Simulation summary

tetragonal Ta8Mn [I4/mmm] | r²SCAN | largest atomic moment: 2.91 μB | magnetisation: 0.13 T | size of the spin polarisation at Fermi level: 17 % | lead of parallel spins over the best other order: 4 meV per magnetic atom